Calculated properties

With PBEsol, we obtain for a substitutional bismuth impurity at the cadmium site (BiCd) in rocksalt cadmium(II) selenide (site fraction 1/16) an electronic DOS in a window of about ±0.4 eV centered on the Fermi energy of 0.087 states/eV per atom.

With TM, we obtain for a substitutional vanadium impurity at the silicon site in 3C-carborundum (doped with 12.5% vanadium) a net μ_spin per cell of 1 μB and a largest on-site spin moment of 0.915 μB.

With r2SCAN, we obtain for Pd substituting for Ru in VMnRuZn in F-43m (1 in 8) (remark: doubtful) an energy of substitution of -0.16 eV.

With PBEsol, we obtain for a substitutional germanium impurity at the gallium site (GeGa) in rhombohedral Ga2Fe3 in R-3m, No. 166 (site fraction 1/14) an energy of substitution of 0.14 eV.

Calculations on rhombohedral TlFrCl3 in R-3, No. 148 with PBEsol yield an a of 7.898 Å and a c-axis lattice parameter of 18.79 Å.

Calculations on a substitutional molybdenum impurity at the hafnium site (MoHf) (13-fold site) in tetragonal PdHf4 in I4/mmm, No. 139 (site fraction 1/20) with SOGGA yield an electronic DOS in a window of about ±0.4 eV centered on the Fermi energy of 0.993 states/eV per atom.

Calculations on tetragonal Mo4V5 in I4/mmm, No. 139 with MACE-MPA-0 (machine-learned potential) yield a V/N of 14.5 Å^3/atom.

Calculations on orthorhombic Ti3Ge in Cmcm, No. 63 with MACE-MPA-0 (machine-learned potential) yield a Voigt–Reuss–Hill shear modulus of 53.36 GPa, a VRH Young's modulus of 141.9 GPa, a Poisson's ratio (Hill) of 0.330, a longitudinal sound velocity vl (polycrystalline) of 6.110 km/s, a S-wave velocity of the polycrystalline material of 3.080 km/s and a ΘD (elastic) of 408.4 K.

Calculations on a substitutional yttrium impurity at the barium site (YBa) in laurionite-type BaHOI (site fraction 1/8) with r2SCAN yield a theoretical largest spacing between adjacent energy levels near the Fermi level of 3.676 eV and a theoretical E_LUMO − E_HOMO of 0.612 eV.

Calculations on tetragonal Au4Sr5Ge in P4/mmm, No. 123 with r2SCAN yield a V/N of 27.8 Å^3/atom.

With r2SCAN, we obtain for trigonal SnPb2S2Se in P-3m1, No. 164 (remark: doubtful: the gap is so narrow that the bands may be inverted) an electron effective mass of 0.13 m_0.

Calculations on a (010) film of Ag2Cu2TeO6 (about 9 Å thick (on the ordered crystal's own axes), with Zn for the outermost Cu) with r2SCAN yield an EA of 4.05 eV.

Calculations on tetragonal Al2CuSc3 in P4/mmm, No. 123 with HISS yield a theoretical bandgap energy of 0.00 eV.

With PBEsol, we obtain for a neutral hydrogen interstitial defect (H_i) in orthorhombic SnCa2S4 in Pbam, No. 55 (28-atom host supercell, chemical potentials taken from the elemental phases) an E_form of 0.53 eV.

With r2SCAN, we obtain for monoclinic Ca4Sr3Ba2 in C2/m, No. 12 a theoretical bandgap energy of 0.00 eV.

Calculations on hexagonal SrBaO2 in P-6m2, No. 187 with r2SCAN yield a theoretical min. direct gap of 3.333 eV.

With HSE06, we obtain for a slab cut parallel to the (100) plane of VNa2KSe4 (slab thickness of about 11 Å, indexed in the ordered cell, Se atoms nearest the surface replaced with Te) a theoretical min. direct gap of 1.501 eV.

With HSE06, we obtain for the (10-10) surface of Cu2FeAlO4 in P-3m1 (12.2 Å film) a largest on-site spin moment of 4.152 μB.

With DD-r2SCANH, we obtain for a substitutional molybdenum impurity at the silicon site (MoSi) in monoclinic silicon(IV) sulfide in P21/c, No. 14 (site fraction 1/12) a theoretical largest spacing between adjacent energy levels near the Fermi level of 2.801 eV, a theoretical E_LUMO − E_HOMO of 2.801 eV, a net μ_spin per cell of 2 μB and a largest on-site spin moment of 1.389 μB.

With r2SCAN, we obtain for a neutral calcium antisite on the indium site (CaIn) (site 1 of 2) in rhombohedral PbIn2CaBr6 in R3, No. 146 (30-atom host supercell) a net μ_spin per cell of 1 μB and a largest on-site spin moment of 0.221 μB.

With HISS, we obtain for tetragonal Al3GaPt4Sr2 in P-4m2, No. 115 an electronic DOS in a window of about ±0.4 eV centered on the Fermi energy of 0.360 states/eV per atom.

With MS2, we obtain for an isolated sheet of Sn2GeS2Se4 an EA of 5.39 eV.

With PBEsol, we obtain for monoclinic ZrHf3Sn4S12 in Pm, No. 6 a V/N of 22.9 Å^3/atom.

Calculations on a substitutional phosphorus impurity at the nitrogen site (PN) in tetragonal ZnBa3N2O in P4/mmm, No. 123 (site fraction 1/8) with r2SCAN yield an energy of substitution of -0.42 eV.

Calculations on the neutral zirconium self-interstitial (Zr_i) in orthorhombic Ti2ZrBa3O9 in Amm2, No. 38 (30-atom host supercell) with r2SCAN+rVV10 (remark: doubtful: the moment doesn't fit the electron count, so bands are partly filled on this k-mesh) yield a net μ_spin per cell of 1.875 μB and a largest on-site spin moment of 0.410 μB.

Calculations on a sheet of Hf2TaSe6 in R-3 (2 layers) with r2SCAN+D3(BJ) yield an E_vac − EF of 4.99 eV.

Calculations on a substitutional boron impurity at the carbon site (B_C) (site 8 of 8) in rhombohedral V2NbHfC4 in R3m, No. 160 (doped with 4.17% boron) with HSE06 yield an electronic DOS in a window of about ±0.4 eV centered on the Fermi energy of 0.278 states/eV per atom.

Calculations on a (0001)-oriented rhombohedral Co3Hf2Sc2 surface in R-3m, No. 166 (film 14.0 angstroms in thickness) with PBEsol yield an electronic DOS in a window of about ±0.2 eV centered on the Fermi energy of 0.515 states/eV per atom.

Calculations on tetragonal Ru3Ta2 in I4/mmm, No. 139 with LDA yield an electronic DOS in a window of about ±0.4 eV centered on the Fermi energy of 0.707 states/eV per atom.

With r2SCAN, we obtain for a (001)-oriented orthorhombic Pd2PtHf surface in Cmcm, No. 63 (film 9.2 angstroms in thickness) an electronic DOS in a window of about ±0.2 eV centered on the Fermi energy of 0.308 states/eV per atom.

With HSE06, we obtain for Nb substituting for Ge in LiNbO3-type ZnGeO3 in R3c (1 in 8) a theoretical largest spacing between adjacent energy levels near the Fermi level of 3.295 eV, a theoretical E_LUMO − E_HOMO of 0.567 eV, a net μ_spin per cell of 1 μB and a largest on-site spin moment of 0.761 μB.

With DD-PBE0, we obtain for a substitutional selenium impurity at the chlorine site (SeCl) in rhombohedral YK3Cl6 in R-3, No. 148 (site fraction 1/24) (remark: doubtful) a theoretical largest spacing between adjacent energy levels near the Fermi level of 4.096 eV.